Within BEEF-vdW, pyrochlore yttrium dititanate is found to have a formation energy of -3.36 eV per atom. Experiment gives it a formation enthalpy of -3874 kJ/mol (298 K). Within r²SCAN0, NGO (NdGaO3) (Pnma) is found to have a formation energy of -3.01 eV per atom. Ti2AlN (P63/mmc) was studied in optB88-vdW, where its formation energy equals -1.28 eV per atom. Na6OS8Si3 (P21/c) was studied in GGA-PBE, where its formation energy equals -1.20 eV per atom. Within vdW-DF2, Al4B14Ba6O33 (P-1) is found to have a formation energy of -3.02 eV per atom. Bi2CdS4 (C2/m) was studied in rVV10, where its formation energy equals -0.49 eV per atom. Within r²SCAN+D3, dolomite (calcium magnesium carbonate) is found to have a formation energy of -2.36 eV per atom. Experimentally, CaMg(CO3)2 (R-3) has a formation enthalpy of -2326.3 kJ/mol (298.15 K). PbCuAsS3 (Pmn21) was studied in GGA-PBE, where its formation energy equals -0.32 eV per atom. Se5Th2 (Pbcn) was studied in rVV10, where its formation energy equals -1.54 eV per atom. LaCOB (Ca4LaO(BO3)3) (Cm) was studied in r²SCAN, where its formation energy equals -3.21 eV per atom. Within r²SCAN, tetradymite-type Sb2SeTe2 is found to have a formation energy of -0.19 eV per atom. IrZr (Pm-3m) was studied in GGA-PBEsol, where its formation energy equals -0.76 eV per atom. skutterudite cobalt triantimonide was studied in BLYP, where its formation energy equals -0.05 eV per atom. Measurements on it find a formation enthalpy of -15 kcal/mol (298 K). Within BEEF-vdW, Au2V (Cmcm) is found to have a formation energy of 0.00 eV per atom. InAlP2 (I-42d) was studied in LDA, where its formation energy equals -0.41 eV per atom. tetragonal barium acetylide was studied in BEEF-vdW, where its formation energy equals -0.09 eV per atom. When it is measured, the formation enthalpy is -18 kcal/mol (298 K).